Computed values

A C atom (bonded to 2 H, N and C; C-N 1.49 Å, C-C 1.52 Å) of intact adsorbed Hf(NEtMe)4 on (101)-oriented α-cristobalite SiO2 with 4.9 × 10¹⁴ surface F atoms/cm² (coverage 0.61 per nm²) was studied in PBEsol ΔSCF on r2SCAN+rVV10 geometries (remark: its lab check passed, but had no case like this), where its C 1s core ionization energy (relative to the vacuum level of the surface with no adsorbate, calibrated using one experimental peak) equals 291.81 eV.
Within r2SCAN ΔSCF on r2SCAN+rVV10 geometries, a C atom (in C7H12NOZr; bonded to 3 H and N; one of 2 alike) of the adsorbed product of the step O-Zr(C5H5)(NMe2)2* + H2O → O-Zr(C5H5)(NMe2)(OH)* + HNMe2 (earlier: ZrCp(NMe2)3 binds at O-H and loses NMe2 as HNMe2) on hydroxylated monoclinic HfO2(-111) surface (2.3 terminal OH/nm², 2.3 bridging OH/nm²) (coverage 0.76 per nm²) (remark: its lab check passed, but had no case like this; the product may have lower forms) is found to have a C 1s core ionization energy (relative to the vacuum level of the surface with no adsorbate, calibrated using one experimental peak) of 290.36 eV.